Simulation summary

Within ωB97M-V/C-PCM//B3LYP-D4, the aqueous Si-Si cleavage reaction between HF and the Si(OH)3-SiH3 cluster model of silicon (no further explicit waters, etchant at 1 mol/L, direct path with no adduct) (remark: this method missed its lab check) is found to have a ΔG(separated reactants → reactant complex) at 25 °C of 5.2 kJ mol⁻¹, a Gibbs energy of the transition state relative to the separated reactants (Si-F forms, Si-Si breaks and H transfer, 25 °C) of 164.5 kJ/mol and a relative free energy of the product complex (PC) at 25 °C, with the sum of the isolated reactants set to zero of -138.6 kJ mol⁻¹.

Within r²SCAN-D4/SMD//B3LYP-D4, the aqueous oxidation of the Si-Si bond of Si(OSiH3)3-SiH3 (a cluster model of silicon under its native oxide) by H2O2 (single-step oxidation in 1 M etchant, 3 extra water molecules treated explicitly) (remark: this method missed its lab check) is found to have a ΔG(separated reactants → reactant complex) at 25 °C of 36.1 kJ mol⁻¹, a Gibbs energy of the transition state relative to the separated reactants (2 Si-O bonds form, Si-Si breaks, O-O breaks and 4 H transfers, 25 °C) of 58.2 kJ/mol and a relative free energy of the product complex (PC) at 25 °C, with the sum of the isolated reactants set to zero of -505.6 kJ mol⁻¹.

the aqueous cleavage of the Si-N bond of Si(OPO(OH)2)(OH)2-NHSiH3 (a cluster model of nitride in phosphoric acid) by HF2⁻ (microsolvated by 3 extra waters, 1 mol/L etchant, associative route) was studied in PBE0-D3(BJ)/SMD//B3LYP-D4 (remark: this method missed its lab check), where its ΔG(separated reactants → reactant complex) at 25 °C equals -32.5 kJ mol⁻¹, its ΔG‡(TS1) vs. separated reactants (Si–F formation + H transfer, 25 °C) equals -0.7 kJ mol⁻¹, its Gibbs free energy of the first intermediate (adduct) relative to the separated reactants at 25 °C equals -35.9 kJ mol⁻¹, its ΔG(TS2, 3 H transfers) vs. separated reactants at 25 °C equals -12.4 kJ mol⁻¹, its Gibbs free energy of the second intermediate (adduct) relative to the separated reactants at 25 °C equals -50.9 kJ mol⁻¹ and its Gibbs energy ΔG of the Si–N bond-breaking transition state TS3 at 25 °C referenced to infinitely separated reactants equals -33.5 kJ mol⁻¹.

Within PBE0-D3(BJ)/SMD//B3LYP-D4, the aqueous cleavage of the Si-Cl bond of Si(OSiH3)2(OH)-Cl (a cluster model of SiO2 with leftover Cl) by HF (3 further explicit waters, etchant at 1 mol/L, associative path) (remark: this method missed its lab check) is found to have a ΔG(separated reactants → reactant complex) at 25 °C of 19.2 kJ mol⁻¹, a ΔG_TS1 vs. isolated reactants (Si–F bond making plus 2 H transfers, T = 25 °C) of 49.4 kJ mol⁻¹, a ΔG(separated reactants → intermediate adduct) at 25 °C of 28.9 kJ mol⁻¹ and a relative free energy of the product complex (PC) at 25 °C, with the sum of the isolated reactants set to zero of -24.1 kJ mol⁻¹.

NH4⁺-assisted cleavage by F⁻ of the Si–O bond in a Si(OH)3-OSi(OH)3 cluster representing SiO2 in water (3 additional explicit water molecules, 1 M preassociated etchant, associative pathway) was studied in ωB97M-V/C-PCM//B3LYP-D4 (remark: this method missed its lab check), where its ΔG(separated reactants → reactant complex) at 25 °C equals -3.6 kJ mol⁻¹, its free energy of the Si–F bond-forming transition state TS1 relative to the isolated reactants at 25 °C equals 32.6 kJ mol⁻¹, its ΔG(separated reactants → intermediate adduct) at 25 °C equals 5.4 kJ mol⁻¹, its ΔG(isolated reactants → transition state 2) for cleavage of the Si–O bond at 25 °C equals 46.3 kJ mol⁻¹ and its relative free energy of the product complex (PC) at 25 °C, with the sum of the isolated reactants set to zero equals 19.0 kJ mol⁻¹.

the aqueous cleavage of the Si-O bond of Si(OH)3-OAs(OH)2 (a cluster model of arsenic-doped oxide) by HF with H3O⁺ (3 additional explicit water molecules, 1 M preassociated etchant, associative pathway) was studied in ωB97M-V/SMD//B3LYP-D4 (remark: this method missed its lab check), where its ΔG(separated reactants → reactant complex) at 25 °C equals 15.4 kJ mol⁻¹, its ΔG‡(TS1) vs. separated reactants (Si–F formation + H transfer, 25 °C) equals 50.6 kJ mol⁻¹, its Gibbs free energy of the first intermediate (adduct) relative to the separated reactants at 25 °C equals 13.3 kJ mol⁻¹, its ΔG(TS2, 2 H transfers) vs. separated reactants at 25 °C equals 42.2 kJ mol⁻¹, its Gibbs free energy of the second intermediate (adduct) relative to the separated reactants at 25 °C equals 38.2 kJ mol⁻¹ and its Gibbs energy ΔG at 25 °C of the third intermediate (an adduct) referenced to infinitely separated reactants equals 21.0 kJ mol⁻¹.

Within ωB97M-V/C-PCM//B3LYP-D4, H2SO4-mediated Si–N bond cleavage in the Si(NHSiH3)2(OH)-NHSiH3 cluster model of SiN_x in water (3 additional explicit water molecules, 1 M preassociated etchant, associative pathway) (remark: this method missed its lab check) is found to have a ΔG(separated reactants → reactant complex) at 25 °C of -7.6 kJ mol⁻¹, a free energy of the Si–O bond-forming transition state TS1 relative to the isolated reactants at 25 °C of 7.1 kJ mol⁻¹, a Gibbs free energy of the first intermediate (adduct) relative to the separated reactants at 25 °C of 12.2 kJ mol⁻¹, a Gibbs free energy of the second intermediate (adduct) relative to the separated reactants at 25 °C of 11.3 kJ mol⁻¹, a relative Gibbs energy of TS2 (hydrogen transfer, 25 °C, separated reactants as zero) of 9.7 kJ mol⁻¹ and a Gibbs energy ΔG at 25 °C of the third intermediate (an adduct) referenced to infinitely separated reactants of -20.6 kJ mol⁻¹.

Within ωB97M-V/C-PCM//B3LYP-D4, the aqueous cleavage of the Ti-N bond of Ti(OOH)(OH)2-NHTi(OH)3 (a cluster model of titanium nitride in peroxide) by HO2⁻ (keeping its O-O bond) (3 extra explicit H2O, [etchant] = 1 M, incoming ligand coordinates to the metal first) (remark: this method missed its lab check; includes the metal's uptake of water; the metal may hold too few waters; forms with a further bridge, which can be much lower, were left out) is found to have a ΔG(separated reactants → reactant complex) at 25 °C of -52.8 kJ mol⁻¹, a free energy of intermediate 1 (bond not yet cleaved, new ligand other than water bound to the metal) at 25 °C with respect to the separated reactants of -45.0 kJ mol⁻¹, a ΔG(TS2, 2 H transfers) vs. separated reactants at 25 °C of -18.3 kJ mol⁻¹, a Gibbs free energy of the second intermediate (bond intact, new non-water ligand on the metal) relative to the separated reactants at 25 °C of -63.3 kJ mol⁻¹, a Gibbs free energy of TS3 (Ti–O bond formation with H transfer) relative to the separated reactants at 25 °C of -47.4 kJ mol⁻¹ and a Gibbs energy ΔG at 25 °C of the third intermediate referenced to the separated reactants (uncleaved bond, new ligand other than water at the metal centre) of -75.3 kJ mol⁻¹.

Within ωB97M-V/C-PCM//B3LYP-D4, the aqueous cleavage of the Ti-N bond of Ti(NH2)3-NHTi(NH2)3 (a cluster model of a nitrogen-rich nitride of Ti) by HF (3 extra explicit H2O, [etchant] = 1 M, incoming ligand coordinates to the metal first) (remark: this method missed its lab check; includes the metal's uptake of water; the metal may hold too few waters; forms with a further bridge, which can be much lower, were left out) is found to have a ΔG(separated reactants → reactant complex) at 25 °C of -352.2 kJ mol⁻¹, a free energy of the Ti–F bond-forming transition state TS1 relative to the isolated reactants at 25 °C of -351.4 kJ mol⁻¹, a relative Gibbs energy ΔG of the intermediate (bond uncleaved, incoming non-water group bound to the metal, 25 °C, separated reactants as zero) of -397.2 kJ mol⁻¹, a ΔG(isolated reactants → transition state 2) for cleavage of the Ti–N bond at 25 °C of -367.8 kJ mol⁻¹ and a relative free energy of the product complex (PC) at 25 °C, with the sum of the isolated reactants set to zero of -372.1 kJ mol⁻¹.

Within LC-ωPBE-D3(BJ)/SMD//B3LYP-D4, Si-Ge bond breaking by HCl(aq) in SiGe modeled as a SiH2(GeH3)-GeH3 cluster (direct mechanism with no adduct intermediate, 3 additional explicit waters, preformed etchant complex at 1 mol/L) (remark: this method missed its lab check) is found to have a ΔG(separated reactants → reactant complex) at 25 °C of 30.1 kJ mol⁻¹, an intermediate free energy referenced to the free reactants (bond broken, entering group bonded to the centre, 25 °C) of 120.1 kJ mol⁻¹ and a relative free energy of the product complex (PC) at 25 °C, with the sum of the isolated reactants set to zero of -13.8 kJ mol⁻¹.

Ge–Ge bond scission in GeH2(GeH3)-GeH3 (Ge cluster model) by aqueous OH⁻ in the presence of N(CH3)4⁺ (direct mechanism with no adduct intermediate, 3 additional explicit waters, preformed etchant complex at 1 mol/L) was studied in PBE0-D3(BJ)/SMD//B3LYP-D4 (remark: this method missed its lab check), where its ΔG(separated reactants → reactant complex) at 25 °C equals 19.4 kJ mol⁻¹, its intermediate free energy referenced to the free reactants (bond broken, entering group bonded to the centre, 25 °C) equals 79.5 kJ mol⁻¹, its relative Gibbs energy of TS2 (hydrogen transfer, 25 °C, separated reactants as zero) equals 96.7 kJ mol⁻¹ and its relative free energy of the product complex (PC) at 25 °C, with the sum of the isolated reactants set to zero equals 40.8 kJ mol⁻¹.

Within ωB97M-V/SMD//B3LYP-D4, Si–N bond cleavage in Si(NHSiH3)3-NH2 (a silicon nitride cluster model) by HF2⁻ with NH4⁺ in aqueous solution (3 additional explicit water molecules, 1 M preassociated etchant, associative pathway) (remark: this method missed its lab check) is found to have a ΔG(separated reactants → reactant complex) at 25 °C of 0.9 kJ mol⁻¹, a free energy of the Si–F bond-forming transition state TS1 relative to the isolated reactants at 25 °C of 31.2 kJ mol⁻¹, a ΔG(separated reactants → intermediate adduct) at 25 °C of -28.4 kJ mol⁻¹, a ΔG(isolated reactants → transition state 2) for cleavage of the Si–N bond at 25 °C of -12.0 kJ mol⁻¹ and a relative free energy of the product complex (PC) at 25 °C, with the sum of the isolated reactants set to zero of -36.7 kJ mol⁻¹.

neutral Si–N hydrolysis of Si(OH)3-NH2 (Si3N4 cluster model) in water (6 additional explicit water molecules, pure water, associative mechanism) was studied in ωB97M-V/SMD//B3LYP-D4 (remark: this method missed its lab check), where its ΔG(separated reactants → reactant complex) at 25 °C equals 9.7 kJ mol⁻¹, its free energy of the Si–O bond-forming transition state TS1 relative to the isolated reactants at 25 °C equals 36.4 kJ mol⁻¹, its Gibbs free energy of the first intermediate (adduct) relative to the separated reactants at 25 °C equals 32.9 kJ mol⁻¹, its Gibbs free energy of the second intermediate (adduct) relative to the separated reactants at 25 °C equals 49.6 kJ mol⁻¹, its Gibbs energy ΔG at 25 °C of the third intermediate (an adduct) referenced to infinitely separated reactants equals -12.0 kJ mol⁻¹ and its free energy of the Si–N bond-breaking transition state TS4 relative to the isolated reactants at 25 °C equals 1.4 kJ mol⁻¹.

the aqueous cleavage of the Si-O bond of Si(OH)3-OSi(OH)3 (a cluster model of SiO2) by water (helped by NH4⁺) (microsolvated by 3 extra waters, 1 mol/L etchant, associative route) was studied in ωB97M-V/C-PCM//B3LYP-D4 (remark: this method missed its lab check), where its ΔG(separated reactants → reactant complex) at 25 °C equals 6.2 kJ mol⁻¹, its Gibbs free energy of the first intermediate (adduct) relative to the separated reactants at 25 °C equals 63.4 kJ mol⁻¹, its Gibbs free energy of the second intermediate (adduct) relative to the separated reactants at 25 °C equals 85.4 kJ mol⁻¹, its free energy of the H-transfer transition state TS3 relative to the isolated reactants at 25 °C equals 84.5 kJ mol⁻¹, its Gibbs energy ΔG at 25 °C of the third intermediate (an adduct) referenced to infinitely separated reactants equals 75.6 kJ mol⁻¹ and its free energy of the Si–O bond-breaking transition state TS4 relative to the isolated reactants at 25 °C equals 75.1 kJ mol⁻¹.

hydrolytic cleavage of the silicon–germanium bond of the SiGe model compound Si(GeH3)2F-GeH3 by H2O in an aqueous medium (3 additional explicit water molecules, pure water, associative mechanism) was studied in r²SCAN-D4/SMD//B3LYP-D4 (remark: this method missed its lab check), where its ΔG(separated reactants → reactant complex) at 25 °C equals 21.8 kJ mol⁻¹, its ΔG_TS1 vs. isolated reactants (Si–O bond making plus 2 H transfers, T = 25 °C) equals 59.6 kJ mol⁻¹, its Gibbs free energy of the first intermediate (adduct) relative to the separated reactants at 25 °C equals 60.7 kJ mol⁻¹, its ΔG(isolated reactants → transition state 2) for cleavage of the Si–Ge bond at 25 °C equals 79.0 kJ mol⁻¹, its ΔG of the second intermediate vs. separated reactants (bond broken, new group bound to the center, 25 °C) equals 60.4 kJ mol⁻¹ and its relative free energy of TS3 (2 H transfers, 25 °C, isolated reactants = 0) equals 52.3 kJ mol⁻¹.

the aqueous cleavage of the Si-H bond of Si(SiH3)(PH2)(OH)-H (a cluster model of silicon with phosphorus) by F⁻ (microsolvated by 3 extra waters, 1 mol/L etchant, associative route) was studied in PBE0-D3(BJ)/SMD//B3LYP-D4 (remark: this method missed its lab check), where its ΔG(separated reactants → reactant complex) at 25 °C equals 15.2 kJ mol⁻¹, its free energy of the Si–F bond-forming transition state TS1 relative to the isolated reactants at 25 °C equals 47.8 kJ mol⁻¹, its Gibbs free energy of the first intermediate (adduct) relative to the separated reactants at 25 °C equals 28.2 kJ mol⁻¹, its ΔG of the second intermediate vs. separated reactants (bond broken, new group bound to the center, 25 °C) equals 78.7 kJ mol⁻¹, its relative free energy of TS3 (2 H transfers, 25 °C, isolated reactants = 0) equals 75.5 kJ mol⁻¹ and its relative free energy of the product complex (PC) at 25 °C, with the sum of the isolated reactants set to zero equals -42.2 kJ mol⁻¹.

Within LC-ωPBE-D3(BJ)/SMD//B3LYP-D4, Ge–H bond scission by HF2⁻(aq) in the SiGe model cluster GeH(SiH3)F–H (microsolvated by 3 extra waters, 1 mol/L etchant, associative route) (remark: this method missed its lab check) is found to have a ΔG(separated reactants → reactant complex) at 25 °C of 19.1 kJ mol⁻¹, a ΔG(separated reactants → intermediate adduct) at 25 °C of 18.5 kJ mol⁻¹, a free energy of the second transition state (Ge–H bond breaking and hydrogen transfer) with respect to the isolated reactants at 25 °C of 126.5 kJ mol⁻¹ and a relative free energy of the product complex (PC) at 25 °C, with the sum of the isolated reactants set to zero of 1.9 kJ mol⁻¹.

the aqueous cleavage of the Hf-N bond of Hf(OH)3-NH2 (a cluster model of the oxidised surface of a nitride of Hf) by HF with H3O⁺ (3 further explicit waters, etchant at 1 mol/L, its parts already together, a path on which the metal first binds the new group) was studied in ωB97M-V/C-PCM//B3LYP-D4 (remark: this method missed its lab check; includes the metal's uptake of water; the metal may hold too few waters), where its ΔG(separated reactants → reactant complex) at 25 °C equals -220.6 kJ mol⁻¹, its free energy of the Hf–F bond-forming transition state TS1 relative to the isolated reactants at 25 °C equals -178.7 kJ mol⁻¹, its relative Gibbs energy ΔG of the intermediate (bond uncleaved, incoming non-water group bound to the metal, 25 °C, separated reactants as zero) equals -257.7 kJ mol⁻¹, its ΔG(isolated reactants → transition state 2) for cleavage of the Hf–N bond at 25 °C equals -180.4 kJ mol⁻¹ and its relative free energy of the product complex (PC) at 25 °C, with the sum of the isolated reactants set to zero equals -269.7 kJ mol⁻¹.

Ge–Cl bond cleavage in Ge(OH)3-Cl via acid hydrolysis with H3O⁺ in water (microsolvated by 3 extra waters, 1 mol/L etchant, associative route) was studied in ωB97M-V/C-PCM//B3LYP-D4 (remark: this method missed its lab check; probably too high, as the hydronium must stay beside the bond), where its ΔG(separated reactants → reactant complex) at 25 °C equals 32.8 kJ mol⁻¹, its free energy of the Ge–O bond-forming transition state TS1 relative to the isolated reactants at 25 °C equals 47.3 kJ mol⁻¹, its Gibbs free energy of the first intermediate (adduct) relative to the separated reactants at 25 °C equals 48.8 kJ mol⁻¹, its Gibbs free energy of the second intermediate (adduct) relative to the separated reactants at 25 °C equals 81.7 kJ mol⁻¹, its Gibbs energy ΔG of the Ge–Cl bond-breaking transition state TS3 at 25 °C referenced to infinitely separated reactants equals 89.4 kJ mol⁻¹ and its relative free energy of the product complex (PC) at 25 °C, with the sum of the isolated reactants set to zero equals 77.0 kJ mol⁻¹.

the aqueous oxidation of the Si-Si bond of SiH(GeH3)(SiH3)-SiH3 (a cluster model of SiGe) by HO2⁻ (3 further explicit waters, etchant at 1 mol/L, multistep oxidation) was studied in r²SCAN-D4/SMD//B3LYP-D4 (remark: this method missed its lab check), where its ΔG(separated reactants → reactant complex) at 25 °C equals 27.7 kJ mol⁻¹, its relative Gibbs energy of the intermediate (bond unbroken, 25 °C, separated reactants = 0) equals 14.5 kJ mol⁻¹, its relative free energy ΔG of transition state 2 (Si–O formation with rupture of Si–Si and O–O) at 25 °C with the separated reactants taken as zero equals 22.0 kJ mol⁻¹ and its relative free energy of the product complex (PC) at 25 °C, with the sum of the isolated reactants set to zero equals -474.1 kJ mol⁻¹.

Within LC-ωPBE-D3(BJ)/SMD//B3LYP-D4, aqueous-phase scission of the germanium–silicon bond in Ge(GeH3)(SiH3)(OH)-SiH3 (a molecular model for SiGe) by the HF2⁻ ion (direct mechanism with no adduct intermediate, 3 additional explicit waters, etchant concentration 1 mol/L) (remark: this method missed its lab check) is found to have a ΔG(separated reactants → reactant complex) at 25 °C of 22.2 kJ mol⁻¹, an intermediate free energy referenced to the free reactants (bond broken, entering group bonded to the centre, 25 °C) of 150.6 kJ mol⁻¹, a ΔG(TS2, 3 H transfers) vs. separated reactants at 25 °C of 156.7 kJ mol⁻¹ and a relative free energy of the product complex (PC) at 25 °C, with the sum of the isolated reactants set to zero of 2.9 kJ mol⁻¹.

Within ωB97M-V/SMD//B3LYP-D4, the aqueous cleavage of the Sc-O bond of Sc(OH)F(H2O)-OSc(OH)2(H2O) (a cluster model of Sc2O3) by OH⁻ (3 further explicit waters, etchant at 1 mol/L, hydrolysis) (remark: this method missed its lab check; includes the metal's uptake of water; the metal may hold too few waters; forms with a further bridge, which can be much lower, were left out) is found to have a ΔG(separated reactants → reactant complex) at 25 °C of -97.7 kJ mol⁻¹, a Gibbs free energy of activation for Sc–O bond cleavage at 25 °C relative to the separated reactants of -50.9 kJ mol⁻¹ and a relative free energy of the product complex (PC) at 25 °C, with the sum of the isolated reactants set to zero of -57.6 kJ mol⁻¹.

the oxidation of the Ge–Sn bond in the GeSn cluster model GeH3-SnH3 by HO2⁻ in water (single-step oxidation in 1 M etchant, 3 extra water molecules treated explicitly) was studied in ωB97M-V/C-PCM//B3LYP-D4 (remark: this method missed its lab check), where its ΔG(separated reactants → reactant complex) at 25 °C equals 28.7 kJ mol⁻¹, its Gibbs energy of the transition state relative to the separated reactants (Ge-O forms, Sn-O forms, Ge-Sn breaks, O-O breaks and H transfer, 25 °C) equals 96.6 kJ/mol and its relative free energy of the product complex (PC) at 25 °C, with the sum of the isolated reactants set to zero equals -327.0 kJ mol⁻¹.

Within ωB97M-V/SMD//B3LYP-D4, the aqueous cleavage of the Sb-O bond of Sb(OH)2-OSb(OH)2 (a cluster model of the native oxide of a III-V compound of Sb) by HF2⁻ (3 further explicit waters, etchant at 1 mol/L, associative path) (remark: this method missed its lab check) is found to have a ΔG(separated reactants → reactant complex) at 25 °C of 13.8 kJ mol⁻¹, a ΔG‡(TS1) vs. separated reactants (Sb–F formation + H transfer, 25 °C) of 31.1 kJ mol⁻¹, a Gibbs free energy of the first intermediate (adduct) relative to the separated reactants at 25 °C of 22.2 kJ mol⁻¹, a ΔG(TS2, 2 H transfers) vs. separated reactants at 25 °C of 34.5 kJ mol⁻¹, a Gibbs free energy of the second intermediate (adduct) relative to the separated reactants at 25 °C of 18.0 kJ mol⁻¹ and a relative free energy of the product complex (PC) at 25 °C, with the sum of the isolated reactants set to zero of -6.7 kJ mol⁻¹.

Within PBE0-D3(BJ)/SMD//B3LYP-D4, the aqueous cleavage of the Si-H bond of Si(SiH3)(NH2)(OH)-H (a cluster model of silicon with nitrogen) by F⁻ (3 further explicit waters, etchant at 1 mol/L, associative path) (remark: this method missed its lab check) is found to have a ΔG(separated reactants → reactant complex) at 25 °C of 21.6 kJ mol⁻¹, a free energy of the Si–F bond-forming transition state TS1 relative to the isolated reactants at 25 °C of 70.6 kJ mol⁻¹, a Gibbs free energy of the first intermediate (adduct) relative to the separated reactants at 25 °C of 37.3 kJ mol⁻¹, a relative Gibbs energy of TS2 (hydrogen transfer, 25 °C, separated reactants as zero) of 59.8 kJ mol⁻¹, a Gibbs free energy of the second intermediate (adduct) relative to the separated reactants at 25 °C of 29.3 kJ mol⁻¹ and a free-energy change at 25 °C on going from the isolated reactants to the third transition state (formation of the Si-O bond) of 67.5 kJ mol⁻¹.

Within LC-ωPBE-D3(BJ)/SMD//B3LYP-D4, the aqueous cleavage of the Si-O bond of Si(OH)3-OSiH3 (a cluster model of SiO2) by HF with acetic acid (3 further explicit waters, etchant at 1 mol/L, its parts already together, associative path) (remark: this method missed its lab check) is found to have a ΔG(separated reactants → reactant complex) at 25 °C of 18.9 kJ mol⁻¹, a free energy of the Si–F bond-forming transition state TS1 relative to the isolated reactants at 25 °C of 49.0 kJ mol⁻¹, a Gibbs free energy of the first intermediate (adduct) relative to the separated reactants at 25 °C of 37.5 kJ mol⁻¹, a relative free energy of TS3 (2 H transfers, 25 °C, isolated reactants = 0) of 44.9 kJ mol⁻¹, a Gibbs energy ΔG at 25 °C of the third intermediate (an adduct) referenced to infinitely separated reactants of 41.7 kJ mol⁻¹ and a relative free energy of the product complex (PC) at 25 °C, with the sum of the isolated reactants set to zero of 10.3 kJ mol⁻¹.

Within LC-ωPBE-D3(BJ)/SMD//B3LYP-D4, the Si-Si bond-breaking attack of OH⁻(aq) on the SiH(SiH3)F-SiH3 cluster model of silicon (microsolvated by 3 extra waters, 1 mol/L etchant, associative route) (remark: this method missed its lab check) is found to have a ΔG(separated reactants → reactant complex) at 25 °C of 38.3 kJ mol⁻¹, a Gibbs free energy of the first intermediate (adduct) relative to the separated reactants at 25 °C of -13.9 kJ mol⁻¹, a free energy of the Si–Si cleavage transition state TS2 at 25 °C relative to the reactants at infinite separation of 22.3 kJ mol⁻¹, a ΔG of the second intermediate vs. separated reactants (bond broken, new group bound to the center, 25 °C) of 16.1 kJ mol⁻¹ and a relative free energy of the product complex (PC) at 25 °C, with the sum of the isolated reactants set to zero of -100.2 kJ mol⁻¹.

Within LC-ωPBE-D3(BJ)/SMD//B3LYP-D4, the aqueous cleavage of the Si-H bond of Si(GeH3)(SiH3)(OH)-H (a cluster model of SiGe) by water (3 further explicit waters, in pure water, direct path with no adduct) (remark: this method missed its lab check) is found to have a ΔG(separated reactants → reactant complex) at 25 °C of 12.1 kJ mol⁻¹, a free energy barrier measured from the isolated reactants at 25 °C for forming Si–O and breaking Si–H with 3 H transfers of 107.2 kJ mol⁻¹ and a relative free energy of the product complex (PC) at 25 °C, with the sum of the isolated reactants set to zero of -60.1 kJ mol⁻¹.

Within ωB97M-V/SMD//B3LYP-D4, the splitting of the silicon–chlorine bond of Si(SiH3)3–Cl (a cluster mimicking silicon etched with a halogen) by OH⁻ in water (direct mechanism with no adduct intermediate, 3 additional explicit waters, etchant concentration 1 mol/L) (remark: this method missed its lab check) is found to have a ΔG(separated reactants → reactant complex) at 25 °C of 40.4 kJ mol⁻¹ and a relative free energy of the product complex (PC) at 25 °C, with the sum of the isolated reactants set to zero of -71.2 kJ mol⁻¹.

OH⁻-induced Si–H bond rupture in Si(SiH3)(OH)2-H (a molecular model of silicon) in aqueous media (microsolvated by 3 extra waters, 1 mol/L etchant, associative route) was studied in ωB97M-V/SMD//B3LYP-D4 (remark: this method missed its lab check), where its ΔG(separated reactants → reactant complex) at 25 °C equals -10.0 kJ mol⁻¹, its free energy of the Si–O bond-forming transition state TS1 relative to the isolated reactants at 25 °C equals 32.3 kJ mol⁻¹, its Gibbs free energy of the first intermediate (adduct) relative to the separated reactants at 25 °C equals 9.7 kJ mol⁻¹, its ΔG(isolated reactants → transition state 2) for cleavage of the Si–H bond at 25 °C equals 29.4 kJ mol⁻¹, its ΔG of the second intermediate vs. separated reactants (bond broken, new group bound to the center, 25 °C) equals 4.0 kJ mol⁻¹ and its free energy of the H-transfer transition state TS3 relative to the isolated reactants at 25 °C equals 8.8 kJ mol⁻¹.

the aqueous cleavage of the Sn-O bond of Sn(OH)3-OIn(OH)2(H2O) (a cluster model of an oxide of In, Ga, Zn or Sn, such as IGZO or ITO) by HF with H3O⁺ (1 M pre-complexed etchant, +3 explicit H2O, new metal-ligand bond forms first) was studied in r²SCAN-D4/SMD//B3LYP-D4 (remark: this method missed its lab check; includes the metal's uptake of water; the metal may hold too few waters; forms with a further bridge, which can be much lower, were left out), where its ΔG(separated reactants → reactant complex) at 25 °C equals -149.3 kJ mol⁻¹, its free energy of the Sn–F bond-forming transition state TS1 relative to the isolated reactants at 25 °C equals -129.7 kJ mol⁻¹, its relative Gibbs energy ΔG of the intermediate (bond uncleaved, incoming non-water group bound to the metal, 25 °C, separated reactants as zero) equals -186.3 kJ mol⁻¹, its ΔG(isolated reactants → transition state 2) for cleavage of the Sn–O bond at 25 °C equals -128.1 kJ mol⁻¹ and its relative free energy of the product complex (PC) at 25 °C, with the sum of the isolated reactants set to zero equals -139.4 kJ mol⁻¹.

the aqueous cleavage of the Si-O bond of Si(OH)3-OSiH3 (a cluster model of SiO2) by NH2O⁻ (3 further explicit waters, etchant at 1 mol/L, associative path) was studied in ωB97M-V/C-PCM//B3LYP-D4 (remark: this method missed its lab check), where its ΔG(separated reactants → reactant complex) at 25 °C equals -40.7 kJ mol⁻¹, its free energy of the Si–O bond-forming transition state TS1 relative to the isolated reactants at 25 °C equals 3.8 kJ mol⁻¹, its ΔG(separated reactants → intermediate adduct) at 25 °C equals -10.0 kJ mol⁻¹, its ΔG(isolated reactants → transition state 2) for cleavage of the Si–O bond at 25 °C equals 18.3 kJ mol⁻¹ and its relative free energy of the product complex (PC) at 25 °C, with the sum of the isolated reactants set to zero equals -21.6 kJ mol⁻¹.